crystal; system; functional; core-level Mo 3d5/2 binding energy (from the Fermi level, calibrated to one measured line) [eV]; core-level Mo 3d5/2 binding-energy shift (relative to the substrate's own line) [eV]
Mo(110) (clean surface); "surface Mo atom (bonded to 10 Mo, and to O of the adsorbate; level with the adsorbate-free surface's top heavy atom; one of 2 alike) beside intact adsorbed acetone, adsorption density 0.89 nm⁻²"; PBEsol ΔSCF on r2SCAN+rVV10 geometries; 227.82; -0.07